Calculated properties

formula	system	functional	remark	core-level W 4f7/2 binding energy (from the Fermi level, calibrated to one measured line) [eV]	core-level W 4f7/2 binding-energy shift (relative to the substrate's own line) [eV]	initial-state part of the W 4f7/2 shift (relative to the substrate's own line) [eV]	final-state (screening) part of the W 4f7/2 shift (relative to the substrate's own line) [eV]
(110) surface of tungsten with a 2×1 superstructure of oxygen in threefold hollows at half-monolayer coverage	surface W atom (bonded to H, O and 10 W, and to O of the adsorbate; 1.1 Å below the adsorbate-free surface's top heavy atom) beside the adsorbed product of the step MeOH → OMe* + H* (MeOH dissociates at a bond to H), surface coverage 0.88 nm⁻²	r2SCAN ΔSCF on r2SCAN+rVV10 geometries	its lab check passed, but had no case like this; the product may have lower forms	31.75	0.36	0.48	-0.12